Simulation summary

Q: What does HSE give for the H_i-Sr_La complex in hexagonal lanthanum sesquioxide (charge -1, spin 1/2, about Cs symmetry, nucleus: La with 7 O at 2.32 to 2.77 Å, 4.78 Å from the atom with the most spin, mean of 2 alike) (remark: this charge is never the stable one; the isotropic part lacks core polarization)?
A: The ¹³⁹La A-tensor principal component (smallest in magnitude) is 20.5 MHz, the principal ¹³⁹La hyperfine coupling of second-largest magnitude is 20.6 MHz and the largest-magnitude principal value of the HFC tensor A(¹³⁹La) is 31.8 MHz.